Calculated properties

## PdCaSrSi3 in Fmmm
r2SCAN meta-GGA results
C11: 176 GPa
C12: 32.4 GPa
C13: 58.2 GPa
C22: 97.1 GPa
C23: 30.6 GPa
C33: 172 GPa

## Al2Ni6Tb3 in Im-3m
r2SCAN meta-GGA results
C11: 160 GPa
C12: 82.3 GPa
C44: 67.6 GPa

## Zr2V3Al in R-3m
r2SCAN meta-GGA results
C11: 150 GPa
C12: 76.6 GPa
C13: 68.1 GPa
C33: 215 GPa
C44: 57.4 GPa
C14: 7.9 GPa

## alpha-FeO2H
r2SCAN+U results
C11: 242 GPa
C12: 83.3 GPa
C13: 78.2 GPa
C22: 275 GPa
C23: 59.0 GPa
C33: 169 GPa